Crystal  Case  Theory  Remark  Ionization energy averaged over both surfaces [eV]  Electron affinity referenced to the mean vacuum level of the two surfaces [eV]  Computed energy gap (counting any surface states) [eV]
a free-standing (011) film of 5 cation layers cut from antipolar orthorhombic (Pbca) HfO2  indexed on a 10.0 × 5.2 × 5.0 Å cell, bare  r²SCAN+rVV10  not checked against measurements; it may have no barrier to the lower form; only metastable; the k-mesh can miss a band edge  6.54  2.13  4.41